Calculated properties

compound  symmetry  system  functional  shortest F-Mo interatomic distance [Å]  off-centre shift of fluorine relative to its lattice site [Å]
Mo  Im-3m  Cl-F pair (Cl on Mo's site and F off-centre on a vacant Mo site), 108-site supercell, 3.09 Å apart, on lattice sites 4.46 Å apart, sharing 3 host neighbours, F beside 5 Mo  r2SCAN meta-GGA  2.17  1.10